Computed values

We ran HSE06 on Pb_Ag in SrAg2GaGe (space group I4mm) (substitution level 1/10) and found that its density of states within about 0.4 eV of the Fermi level is 0.308 states/eV per atom.
When Mn4Co5Ni (space group P4/mmm) is calculated with HSE06 (remark: doubtful: the cell isn't fully relaxed), the density of states within about 0.4 eV of the Fermi level is 0.489 states/eV per atom, the spin polarisation near the Fermi level is -54.44 % and the largest spin moment on one atom is 3.816 μB.
We ran r2SCAN on Ga_Al in ordered Zr3In0.5Al0.5 (space group Pm-3) (substitution level 1/4) and found that its density of states within about 0.4 eV of the Fermi level is 1.059 states/eV per atom.
We ran r2SCAN on a neutral Pd vacancy (site 4 of 4) in V2Pd9Bi (space group P4/mmm) (24-atom cell) (remark: doubtful) and found that its density of states within about 0.4 eV of the Fermi level is 0.782 states/eV per atom, its spin polarisation near the Fermi level is 51.19 % and its net spin moment of the cell is 7.259 μB.
We ran optB88-vdW on P_Se (site 2 of 4) in Hf2ZrSnSe8 (space group P2/m) (substitution level 1/16) and found that its density of states within about 0.4 eV of the Fermi level is 0.303 states/eV per atom.
We ran HSE06 on Ti-site vanadium (14-fold site) in HfTi4N (space group P-1) (substitution level 1/24) and found that its density of states within about 0.4 eV of the Fermi level is 0.508 states/eV per atom.
When Ti2MoRu (space group P4/mmm) is calculated with OFR2, the density of states within about 0.4 eV of the Fermi level is 0.876 states/eV per atom.
We ran r2SCAN on WRu3SiGe (space group I4/mmm) and found that its density of states within about 0.4 eV of the Fermi level is 0.417 states/eV per atom and its energy of mixing from WRu3Si2 and WRu3Ge2 in the P4/mmm structure is 16.92 meV/atom.